Relaxed structures from a DFT study of these cases:
- Si3H8 adsorbed on Si0.5Ge0.5(100)-(2×1), with one Cl on each dimer atom
- the reaction Cl* + Si3H8 → H* + SiH(SiH3)2Cl on Si0.5Ge0.5(100)-(2×1), with one Cl on each dimer atom
- the reaction Si3H8 → SiH(SiH3)2* + H* on Si0.5Ge0.5(100)-(2×1), with one Cl on each dimer atom
- the reaction Cl* + Si3H8 → SiH3* + SiH2(SiH3)Cl on Si0.5Ge0.5(100)-(2×1), with one Cl on each dimer atom

They can include metastable forms and reference structures, such as a clean host or a free molecule. Learned potentials proposed many of the starting structures, and made any amorphous part.

A slab (Cl8Ge28H16Si28), relaxed in r2SCAN+rVV10 with the first 32 atoms held:
80
Lattice="11.0667 0 0 0 11.0667 0 0 0 32.5" pbc="T T F"
H 3.596 0.844 6.008
H 9.13 0.837 6.006
H 4.704 1.918 6.013
H 10.255 1.961 6.027
H 0.814 3.578 6.035
H 6.37 3.603 6.013
H 1.926 4.693 6.019
H 7.489 4.716 6.039
H 9.122 6.337 6.039
H 3.593 6.368 6
H 4.722 7.494 6.027
H 10.248 7.492 6.04
H 0.82 9.111 6.042
H 6.348 9.117 6.04
H 1.931 10.231 6.012
H 7.464 10.232 6.009
Ge 2.767 0 6.954
Ge 8.3 0 6.954
Si 0 2.767 6.954
Ge 5.533 2.767 6.954
Ge 2.767 5.533 6.954
Si 8.3 5.533 6.954
Si 0 8.3 6.954
Si 5.533 8.3 6.954
Si 1.383 1.383 8.337
Ge 6.917 1.383 8.337
Si 4.15 4.15 8.337
Ge 9.683 4.15 8.337
Si 1.383 6.917 8.337
Si 6.917 6.917 8.337
Ge 4.15 9.683 8.337
Ge 9.683 9.683 8.337
Si 2.725 2.805 9.668
Si 0.046 5.514 9.697
Ge 5.537 5.533 9.717
Ge 2.753 8.28 9.735
Si 8.258 8.301 9.682
Si 5.546 11.048 9.709
Ge 0.002 0.043 9.757
Ge 8.331 2.743 9.779
Ge 4.113 1.382 10.986
Ge 9.659 6.897 10.987
Si 1.365 4.126 11.12
Si 6.937 4.163 11.061
Si 1.4 9.701 11.059
Si 9.714 1.4 11.215
Ge 4.163 6.922 11.208
Ge 6.904 9.665 11.156
Ge 5.537 2.773 12.366
Si 8.28 5.54 12.375
Ge 11.053 8.321 12.365
Si 2.769 11.056 12.375
Si 0.034 2.766 12.565
Ge 2.728 5.491 12.589
Si 5.538 8.307 12.629
Ge 8.337 11.061 12.613
Si 1.433 1.296 13.823
Si 6.969 6.847 13.846
Si 4.104 9.768 13.846
Ge 6.834 1.416 13.926
Ge 4.218 4.098 13.93
Ge 9.654 4.229 13.862
Ge 1.295 6.964 13.917
Si 9.772 9.628 13.894
Si 5.015 0.446 15.126
Ge 3.269 2.182 15.111
Ge 7.758 3.328 15.131
Si 6.035 5.096 15.121
Si 10.549 6.036 15.147
Ge 8.813 7.78 15.089
Ge 2.247 8.88 15.091
Si 0.48 10.608 15.078
Cl 11.05 0.069 16.993
Cl 5.548 5.629 17.035
Cl 5.497 10.999 17.046
Cl 2.717 2.687 17.139
Cl 11.011 5.537 17.075
Cl 8.259 8.317 17.11
Cl 2.751 8.396 17.137
Cl 8.264 2.848 17.177
